HSE06 run on Zn2TiO4 (space group Fd-3m), neutral titanium-on-zinc antisite defect, 28-atom supercell, referenced to the pure elements (remark: doubtful: it includes the strain energy of another functional's geometry) finished: defect formation energy = -1.7 eV
HISS run on KSrSb (space group P63/mmc), (11-20) slab, t_film = 11.5 Å finished: E_vac − E_CBM = 2.3 eV
r2SCAN run on ordered Cd0.8Hg0.2Se (space group I-4m2), (100) slab, t_film = 6.5 Å finished: computed energy gap = 1.5 eV
PET-OMAD-S (machine-learned potential) run on LaGaAl3 (space group I4mm), (100) slab, t_film = 6.4 Å finished: γ_surf = 0.8 J/m^2
r2SCAN+SOC run on Pt5Se6Te4 (space group P-1), neutral Pt-on-Te antisite (site 1 of 2), 30-atom cell finished: density of states N(E) averaged over approximately EF ± 0.4 eV = 0.253 states/eV per atom
r2SCAN run on SrCaGa4 (space group F-43m), Na substituting for Sr, 12.5% Na (remark: doubtful: the k-mesh, or the interpolation on it, may be too coarse) finished: unit-cell parameter a = 7.986 Å, relative change in mean atomic volume = -1.441 %
BEEF-vdW run on tetragonal zircon BiVO4 (space group I41/amd), Ga substituting for V, 1 in 6 finished: energy of substitution = 6.4 eV
PBEsol run on Zn2GaMg (space group P-1) finished: cell volume per atom = 16 A^3/atom
LDA run on YScGa (space group P4/nmm), (100) slab, t_film = 6.4 Å finished: computed energy gap = 0.0 eV
LDA run on D0c Pt3Al, lead atom occupying an aluminum lattice site, 1 out of 8 (remark: doubtful: it includes the strain energy of another functional's geometry) finished: energy of substitution = 2.8 eV
HSE06 run on V3Ru4Ni (space group I4/mmm), (100) slab, t_film = 4.2 Å finished: electron work function = 4.8 eV
PBEsol run on Nb5WMn4 (space group P4/mmm), (101) surface, 9.0 Å film finished: computed energy gap = 0.0 eV